{"compound": "an extra Ir atom in amorphous MgAl2O4", "system": "charge +2, Fermi level at mid-gap, mean over cells' lowest sites", "method": "PBEsol on r²SCAN geometries", "remark": "not checked against measurements; a learned potential made the glass", "solution energy (against bulk Ir) [eV]": 4.95, "solution energy (against a free Ir atom) [eV]": -3.42}
{"compound": "GaF3(01-12) surface at a six-coordinate site", "system": "reaction Ga(NMe2)* + F* + HNMe2(g) → Ga(NMe2)2* + HF(g) at a top Ga atom (originally bonded to 6 F), 2.01 nm² cell", "method": "rev-vdW-DF2//r²SCAN+rVV10", "remark": "not checked against measurements; a state may be metastable", "reaction energy of the ligand's uptake [eV]": 0.32}
{"compound": "bare, unpassivated (101) surface of the anatase polymorph of TiO2", "system": "surface Ti atom (bonded to 5 O, and to C of the adsorbate; 0.7 Å below the adsorbate-free surface's top heavy atom; one of 2 alike) beside intact adsorbed MgCp2, coverage 0.86 per nm²", "method": "PBEsol ΔSCF on r²SCAN+rVV10 geometries", "remark": "its lab check passed, but had no case like this; partly dissociated, with a bond stretched by over 18%; its calibration, in a metal, may not carry over; less sure, as electrons probably drifted into a level that the hole pulls down; less sure for a transition metal in a compound", "core-level Ti 2p3/2 binding energy (from the vacuum level of the adsorbate-free surface, calibrated to one measured line) [eV]": 462.64}
{"compound": "monoclinic zirconium(IV) oxide", "space_group": "P21/c", "system": "Mg-Mg pair (Mg_Zr–Mg_Zr), in its lowest form at each charge", "method": "DD-r²SCAN", "remark": "the pair may not be bound; not checked against measurements", "lowest principal value of the elastic dipole (positive if it expands the crystal) (charge -4, Fermi level at the valence band top) [eV]": -3.2, "middle principal value of the elastic dipole (positive if it expands the crystal) (charge -4, Fermi level at the valence band top) [eV]": 0.7, "highest principal value of the elastic dipole (positive if it expands the crystal) (charge -4, Fermi level at the valence band top) [eV]": 17.0}